Calculated properties

crystal  symmetry  theory  remark  softest optical mode frequency at q = 0 (negative if unstable) [1/cm]
GaCuTi₄N₂  P6̄m2, no. 187  PBEsol  -  76.28
CoIr₄Ru₄  I4/mmm, no. 139  PBEsol  -  128.4
AlInBP₃  Imm2, no. 44  SevenNet-l3i5+D3(BJ) (machine-learned potential)  doubtful: it relaxed to a cell whose proportions differ from the given one's by over 8%  53.77
Cu₂SiSe₄  I4̄2m, no. 121  PBEsol  -  71.30